Calculated properties

Within PBEsol+DMFT, the vanadium molybdenum sulfide V2MoS8 (Cmm2, orthorhombic) (at 0.5 GPa) is found to have a largest lasting moment of a d shell in the paramagnet of 0.104 μB, a largest instantaneous moment of a d shell of 1.739 μB and a mass enhancement of the quasiparticles of 1.094.